Within r²SCAN+rVV10, 2H-tungsten diselenide is found to have a calculated electronic band gap of 1.12 eV. As measured, it has a band gap of 1.2 eV (2H, bulk, indirect).
Ba3 Mo1 S6 (P1, no. 1) was studied in r²SCAN, where its calculated electronic band gap equals 1.02 eV.